| Compound | Functional | Ionization energy [eV] |
|---|---|---|
| (001)-oriented Ruddlesden–Popper K₂La₂Ti₃O₁₀ surface | r2SCAN | 4.23 |
| (0001)-oriented alpha-CuVO₃ surface | r2SCAN | 5.65 |